Simulation summary

Calculations on Tl2Si4O9 [P6_3/m] with r2SCAN yield an electronic contribution to the dielectric constant from r2SCAN of 3.55.
Calculations on Ti3Cd2B4 [P-3m1] with r²SCAN+rVV10 yield an average surface energy of the equilibrium crystal shape of 1.93 J/m2, an area fraction of the dominant facet family in the Wulff shape of 43 %, a flatness of the equilibrium crystal habit of 2.05, an elongation of the Wulff polyhedron of 1, an equilibrium crystal shape (ECS) sphericity Ψ of 0.86 and a 5 nm particle formation energy of -0.564 eV/atom.
With r²SCAN+rVV10, we obtain for InVI3 [P6_3/mmc] a volume of 35.0 Å^3/atom.
Calculations on MgHfB4 [P6/mmm] with r2SCAN yield an E_form of -0.60 eV/atom.